Calculated properties

ZrSiO4 glass, one triplet O2 molecule / r2SCAN+rVV10 (remark: not checked against measurements; a learned potential made the glass; the search can miss sites where the gas takes an electron or reacts) / solution energy at the most stable site (relative to the free gas, negative if bound, median of 5 cells) 0.02 eV / ZPE-corrected solution energy at the most stable site (relative to the free gas, negative if bound, median of 5 cells) 0.07 eV
Al3O3N glass, one N2 molecule / rev-vdW-DF2 on r2SCAN+rVV10 geometries (remark: not checked against measurements; a learned potential made the glass; for the intact gas, which may also react with the glass) / solution energy at the most stable site (relative to the free gas, negative if bound, median of 5 cells) 1.85 eV
MgAl2O4 glass, one H2O molecule / PBE0-D3(BJ) on r2SCAN+rVV10 geometries (remark: not checked against measurements; a learned potential made the glass; for the intact gas, which may also react with the glass) / solution energy at the most stable site (relative to the free gas, negative if bound, median of 5 cells) -0.61 eV
amorphous SiO_x network with stoichiometry x = 1.5 (represented by Si44O66), one N2 molecule / r2SCAN+rVV10 (remark: not checked against measurements; the glass is a bond-switching model; in some cells a lower site may be missing) / solution energy at the most stable site (relative to the free gas, negative if bound, median of 5 cells) -0.30 eV / ZPE-corrected solution energy at the most stable site (relative to the free gas, negative if bound, median of 5 cells) -0.27 eV
CaMgSi2O6 glass, one H2 molecule / r2SCAN+rVV10 (remark: not checked against measurements; a learned potential made the glass) / solution energy at the most stable site (relative to the free gas, negative if bound, median of 5 cells) -0.05 eV / ZPE-corrected solution energy at the most stable site (relative to the free gas, negative if bound, median of 5 cells) 0.08 eV
Ta3N5 glass, one Ar atom / PBE0-D3(BJ) on r2SCAN+rVV10 geometries (remark: not checked against measurements; a learned potential made the glass; in some cells counted from a lower form of the glass) / solution energy at the most stable site (relative to the free gas, negative if bound, median of 5 cells) 1.30 eV
La2Si2O7 glass, one H2O molecule / PBE0-D3(BJ) on r2SCAN+rVV10 geometries (remark: not checked against measurements; a learned potential made the glass; for the intact gas, which may also react with the glass; in some cells counted from a lower form of the glass, or a lower site may be missing, or the energy may include a settling of the glass) / solution energy at the most stable site (relative to the free gas, negative if bound, median of 5 cells) -1.01 eV
TiSi2O6 glass, one Kr atom / PBE0-D3(BJ) on r2SCAN+rVV10 geometries (remark: not checked against measurements; a learned potential made the glass; in some cells counted from a lower form of the glass) / solution energy at the most stable site (relative to the free gas, negative if bound, median of 5 cells) -0.26 eV
Y2Si2O7 glass, one triplet O2 molecule / r2SCAN+rVV10 (remark: not checked against measurements; a learned potential made the glass; the search can miss sites where the gas takes an electron or reacts) / solution energy at the most stable site (relative to the free gas, negative if bound, median of 5 cells) 0.13 eV / ZPE-corrected solution energy at the most stable site (relative to the free gas, negative if bound, median of 5 cells) 0.18 eV
As2Se3 glass, one He atom / rev-vdW-DF2 on r2SCAN+rVV10 geometries (remark: not checked against measurements; a learned potential made the glass) / solution energy at the most stable site (relative to the free gas, negative if bound, median of 5 cells) 0.02 eV
HfAl2O5 glass, one Ne atom / PBE0-D3(BJ) on r2SCAN+rVV10 geometries (remark: not checked against measurements; a learned potential made the glass) / solution energy at the most stable site (relative to the free gas, negative if bound, median of 5 cells) 0.65 eV
GeO2 glass, one N2 molecule / r2SCAN+rVV10 (remark: not checked against measurements; a learned potential made the glass) / solution energy at the most stable site (relative to the free gas, negative if bound, median of 5 cells) -0.28 eV / ZPE-corrected solution energy at the most stable site (relative to the free gas, negative if bound, median of 5 cells) -0.25 eV